Computed values

Crystal & Space group & Case & Method & Result \\
\hline
Zr3Fe2Cu2P4 & P-3m1 & - & DFT-r2SCAN & lattice parameter a 3.728 Å; unit-cell parameter c 13.38 Å \\
scheelite-type ScVO4 & I41/a & Zn substituting for V, 1 in 4 & DFT-r2SCAN & lattice parameter a 4.926 Å; unit-cell parameter c 10.56 Å; mean dopant-site bond length (CN = 4) 1.935 Å; change in cell volume per atom 2.564 % \\
PbFCl-type CaHCl & - & Lu$_{\mathrm{Ca}}$, 1 in 8 & DFT-r2SCAN & lattice parameter a 3.730 Å; unit-cell parameter c 7.261 Å; mean dopant-site bond length (CN = 4) 2.117 Å; change in cell volume per atom 0.867 % \\
Co3Si & P63/mmc & Rh substituting for Co, 1 in 18 & DFT-r2SCAN & lattice parameter a 4.922 Å; unit-cell parameter c 3.932 Å; mean dopant-site bond length (CN = 12) 2.491 Å; change in cell volume per atom 1.958 % \\